First-principles data

1. orthorhombic HfCaO3 (010) surface (No. 62): r2SCAN surface energy 1.38 J/m²
2. hexagonal Ti5GeN4 (No. 194): r2SCAN B_0 237 GPa
3. stillwellite-type LaGeBO5 (No. 144): r2SCAN+rVV10 magnetic moment 0.00 μB/atom
4. rock-salt ScAs (Fm-3m): r2SCAN shear modulus of elasticity 61 GPa, modulus of elasticity 151 GPa